DFT results

Q: What does DFT (r2SCAN) give for hcp Ru(10-12) with a flat, clean surface (cut with its top layer 0.53 Å above the next, primitive surface cell) (remark: not checked against measurements)?
A: The R_inter (fraction of electrons reflected into another band) is 0.53.

Q: What does scalar-relativistic r2SCAN give for a single gas-phase pair of neutral Si and Rb atoms (lowest of the calculated electronic states)?
A: The highest occupied molecular orbital energy at a separation of 1.8 Å is -2.83 eV, the highest occupied molecular orbital energy at a separation of 2 Å is -2.74 eV, the highest occupied molecular orbital energy at a separation of 2.2 Å is -2.89 eV, the highest occupied molecular orbital energy at a separation of 2.4 Å is -3.10 eV and the highest occupied molecular orbital energy at a separation of 2.6 Å is -3.27 eV.

Task: estimate the hybrid DFT (HSE06) result for interstitial O near the interface of SiO2 on Si3N4 (5.5 Å into the amorphous SiO2 from interface 1, bonded to 2 Si at charge 0, bonded to 2 Si at charge -2) (remark: one site in one model; the defect moves or rebonds away from this site; not converged with the cell's size; its depth differs with its charge; this method missed its lab check).
Answer: effective correlation energy U (negative for negative-U behavior), charge state -1 -0.12 eV

Task: estimate the rev-vdW-DF2 result for O(ads) on the (Al,Ni)-terminated (110) face of NiAl (oxygen in the energetically favored site, area density 1.4 nm⁻²).
Answer: height of O relative to the top atomic plane of the clean surface 1.00 angstrom, d_min(O–Al) 1.81 angstrom, d_min(O–Ni) 1.99 angstrom and net charge on oxygen (Bader partitioning) -1.48 e

Q: What does rev-vdW-DF2 give for the reaction IrCp(CO)* → Ir(CO)* + (Cp)* on Ir(111) (remark: this method puts whole depositions too far uphill)?
A: The ΔE_r (each adsorbed species calculated separately) is 0.10 eV.

Q: What does DFT-PBEsol give for hexagonal iridium tin boride Ir₆Sn₅B₂ (P-62m) (crystal structure from r2SCAN)?
A: The Fermi velocity averaged over the Fermi surface is 5.67 ×10⁵ m/s.

Task: estimate the r2SCAN+rVV10 result for titanium-doped rocksalt Al₀.₆₇Sc₀.₃₃N, dopant site fraction 12.5%, compensating cation-vacancy site fraction 4.17% (stress-free, Al₂₄Sc₁₆Ti₆N₄₈ SQS supercell, one configuration) (remark: this method missed its lab check).
Answer: energy relative to the wurtzite phase -2.8 meV per formula unit

Q: What does HSE06 ΔSCF on r2SCAN+rVV10 geometries give for a Zr atom (bonded to 4 Br, and to 2 O of the surface) of intact adsorbed ZrBr4 on α-cristobalite SiO2(101) with 4.9 single silanols per nm² (coverage 0.61 per nm²) (remark: not checked against measurements; less sure for a transition metal in a compound)?
A: The ΔBE(Zr 3d5/2) vs. gas-phase ZrBr₄ (reference Zr bonded to 4 Br) is -0.48 eV.

Q: What does r2SCAN+rVV10 give for monoclinic P21/c ZrO₂ with 3.12% cation-site Mg doping and 1.56% of O sites vacant for charge compensation (in-plane lattice fixed to the polar phase's (001) plane at +3% biaxial strain, most stable orientation of this phase, one Zr₃₁MgO₆₃ special quasirandom structure) (remark: not checked against measurements)?
A: The relative energy with respect to the ferroelectric Pca2_1 film is -94.5 meV per formula unit.

Task: estimate the ωB97X-D3(BJ) result for the pre-reactive complex of the abstraction AlH(CH₃)₂ + Cl → AlH(CH₂)(CH₃) + HCl in the gas phase (doublet state).
Answer: d(C–H) for the bond broken by the reaction 1.09 angstrom, Mayer bond order of the C–H bond broken in the reaction 0.95, separation of the chlorine and hydrogen atoms between which the reaction forms a bond 3.32 angstrom and Mayer bond order of the Cl–H bond formed in the reaction 0.00

Task: estimate the DFT (r2SCAN) result for Ag on Ga's site in InGaZnO4 (P2/m) (with its cations ordered, net spin 0 μB at charge 0 and 1 μB at charge -1) (remark: such barriers missed their lab check, and real ones can be far lower).
Answer: electron capture barrier E_b (classical, CCD, initial charge state q = 0) 0.00 eV, nonradiative electron capture barrier in the Marcus approximation, charge state 0 before capture 0.01 eV, classical hole capture barrier at charge -1 from the configuration coordinate diagram 0.02 eV and Marcus hole-capture barrier, q = -1 0.01 eV

Q: What does r2SCAN on r2SCAN+rVV10 geometries give for an I atom (bonded to Hf; accepting 2 H bonds from O; one of 4 alike) of intact adsorbed HfI4 on hydroxylated alpha-phase Al₂O₃ (0001) with 15.3 × 10¹⁴ bridging OH groups per cm² (coverage = 0.73/nm2)?
A: The atoms-in-molecules (AIM) charge on I in the ground state is -0.58 e, the final-state Bader charge of I, including the core-hole charge is 0.07 e, the increase in the adsorbate's Bader electron population with the core hole (an overestimate of the charge transfer) is 0.17 and the initial-state ΔBE(I 3d5/2) range across like atoms (max − min) is 0.16 eV.